Simulation summary

Compound; Case; Functional; Remark; Isotropic hyperfine coupling constant of ⁶⁷Zn [MHz]; ⁶⁷Zn anisotropic hyperfine constant b (A∥ = a + 2b) [MHz]
zinc(II) oxide; N_O-Va_O complex, charge 0, spin 1/2, about Cs symmetry, nucleus: Zn with 3 O at 1.94 to 1.95 Å, with the most spin, mean of 2 alike; DD-PBE0 on HSE06 geometries; "this charge is never the stable one; the isotropic part lacks core polarization"; 105; 6.39